Computed values

Calculations on MoO2Cl2 adsorbed on a full inhibitor layer of phenol (bound by phenol + OH* → C6H5O* + H2O; 4.1 per nm²) on OH-terminated amorphous SiO$_2$ (4.1 OH nm⁻²) (in-plane cell area 1.45 nm², pressure of the gas 10 Pa) with transition-state theory on optB88-vdW//r2SCAN+rVV10 (remark: not checked against measurements; one patch of a glass that a learned potential made; the slab has a lower form; with estimated vibrations) yield a log10 of the equilibrium fractional coverage by the intact molecule at 400 °C, ignoring reactions of -8.8.
Calculations on Mo(CO)6 adsorbed on a full inhibitor layer of acetylacetone (enol) (bound by Hacac → C5H7O2* + ½ H2; 3.4 per nm²), less one molecule per cell, on bare TiN(100) slab (in-plane cell area 1.78 nm², pressure of the gas 10 Pa) with transition-state theory on rev-vdW-DF2//r2SCAN+rVV10 (remark: not checked against measurements; with estimated vibrations) yield a log10 of the equilibrium fractional coverage by the intact molecule at 250 °C, ignoring reactions of -10.9.
Calculations on HfCl4 adsorbed on a full inhibitor layer of phenol (bound by phenol → C6H5O* + ½ H2; 2.7 per nm²), less one molecule per cell, on clean (110) facet of W (in-plane cell area 1.48 nm², pressure of the gas 10 Pa) with transition-state theory on r2SCAN+rVV10 (remark: not checked against measurements; with estimated vibrations) yield a log10 of the equilibrium fractional coverage by the intact molecule at 250 °C, ignoring reactions of 0.0.
With transition-state theory on r2SCAN+rVV10, we obtain for (tert-butylimido)tris(dimethylamido)tantalum adsorbed on clean (111) facet of Cu (in-plane cell area 1.48 nm², pressure of the gas 10 Pa) a log10 of the equilibrium fractional coverage by the intact molecule at 250 °C, ignoring reactions of -0.3.
Calculations on (cyclopentadienyl)trimethoxohafnium adsorbed on a full inhibitor layer of butanethiol (bound by BuSH + OH* → C4H9S* + H2O; 3.3 per nm²), less one molecule per cell, on amorphous HfO2 with 6.7 OH per nm² (1.19 nm² cell, gas at 10 Pa) with transition-state theory on ωB97M-V//r2SCAN+rVV10 (remark: not checked against measurements; one patch of a glass that a learned potential made; with estimated vibrations) yield a log10 of the equilibrium fractional coverage by the intact molecule at 250 °C, ignoring reactions of -1.2.
With transition-state theory on optB88-vdW//r2SCAN+rVV10, we obtain for tetrakis(dimethylamido)hafnium adsorbed on a full inhibitor layer of pentanenitrile (bound by BuCN → C5H8N* + ½ H2; 2.5 per nm²) on clean (0001) facet of Ru (in-plane cell area 1.57 nm², pressure of the gas 10 Pa) (remark: not checked against measurements; with estimated vibrations) a log10 of the equilibrium fractional coverage by the intact molecule at 250 °C, ignoring reactions of -6.5.